Task: estimate the r²SCAN+rVV10 result for ordered SnSe0.5Te0.5 (space group No. 31) (uniaxial strain ε = +2.4% along [100]).
Answer: mean electron effective mass 0.22 electron masses

Q: What does hybrid DFT (HSE06) give for ordered Cd0.8Zn0.2Se (space group No. 82) (-3.6% isotropic strain within the (001) plane)?
A: The mean electron effective mass is 0.11 electron masses.

Q: What does DFT (r2SCAN) give for CsLiTeBr4Cl2 (space group No. 5)?
A: The mean electron effective mass is 1.72 electron masses.

Task: estimate the DFT (LDA) result for Cs4RhO4 (space group No. 12) (remark: doubtful: the gap is so narrow that the bands may be inverted).
Answer: mean electron effective mass 2.97 electron masses

Task: estimate the rVV10 result for C10H24P2O4 (space group C2/m) (+1% uniaxial strain along [001]).
Answer: mean electron effective mass 1.95 electron masses

Q: What does AK13 give for thortveitite-type indium disilicate?
A: The mean electron effective mass is 0.47 electron masses.

Task: estimate the mBJ result for WMoSSe3 (space group Pm) (remark: doubtful).
Answer: mean electron effective mass 0.71 electron masses

Task: estimate the hybrid DFT (HSE06) result for Y2ZnPtO6 (space group C2/m) (remark: doubtful).
Answer: mean electron effective mass 1.65 electron masses

Task: estimate the BLYP result for Ba3As2S8 (space group No. 164) (-1.5% isotropic strain within the (0001) plane).
Answer: mean electron effective mass 0.38 electron masses

Task: estimate the PBEsol+D3(BJ) result for perovskite rubidium calcium hydride.
Answer: mean electron effective mass 0.45 electron masses

Task: estimate the r²SCAN+rVV10 result for C10H10Cl2HgN6O2 (space group No. 2) (at a pressure of 4.5 GPa).
Answer: mean electron effective mass 4.37 electron masses

Task: estimate the DFT (LDA) result for Pb4H6Cl10Si4 (space group No. 2).
Answer: mean electron effective mass 1.22 electron masses

Task: estimate the rev-vdW-DF2 result for CuAsO4 (space group C2/m) (remark: doubtful).
Answer: mean electron effective mass 6.73 electron masses

Q: What does DFT (PBEsol) give for 3R-ScCuO2 (+3% isotropic strain within the (0001) plane)?
A: The mean electron effective mass is 0.69 electron masses.

Q: What does SCAN+rVV10 give for Rh4Sb4SeS3 (space group No. 146) (+1.5% isotropic strain within the (0001) plane) (remark: doubtful)?
A: The mean electron effective mass is 1.74 electron masses.

Task: estimate the DFT (PBEsol) result for ε-bismuth(III) oxide (-3.6% isotropic strain within the (001) plane).
Answer: mean electron effective mass 0.50 electron masses